| Formula | Space group | Case | Theory | Remark | Result |
|---|---|---|---|---|---|
| PtNi6Ge | P-6m2 | N_i (q = 0), relative to the pure elements, supercell of 24 atoms | hybrid DFT (HSE06) | doubtful: it includes the strain energy of another functional's geometry | formation energy 0.89 eV |
| W2SeTe3 | - | Sb substituting for Te (site 1 of 3) in a sheet, 1 in 18 | hybrid DFT (HSE06) | doubtful: it includes the strain energy of another functional's geometry | substitution energy 1.56 eV |
| KAlC2O6 | R-3 | v_Al (q = 0), relative to the pure elements, supercell of 40 atoms | DFT (LDA) | doubtful: it includes the strain energy of another functional's geometry | formation energy 12.75 eV |
| In5GaN4As2 | Cm | v_In (q = 0) (site 2 of 5), 24-site supercell | r2SCAN+SOC | - | density of states within about 0.4 eV of the Fermi level 0.184 states/eV per atom |
| Re2SeTe3 | P-1 | sheet, layer count 2 | BEEF-vdW | - | hole mass (harmonic mean over directions) 1.847 m_e |
| CsAu3S2 | P-3m1 | v_Cs (q = 0), 36-site supercell | hybrid DFT (HSE06) | - | calculated widest gap near the Fermi level 2.937 eV; calculated gap between filled and empty levels 0.000 eV |
| MgNbRuAl | F-43m | Mg_Ru (q = 0), 32-site supercell | TASK | - | calculated gap between filled and empty levels 0.000 eV |
| SrMgZn3O5 | Cm | - | rigid-ion Morse (force field) | doubtful: the cell and its end members may not have kept one structure | energy of mixing from SrMg4O5 and SrZn4O5 in the C2/m structure -4.503 meV/atom |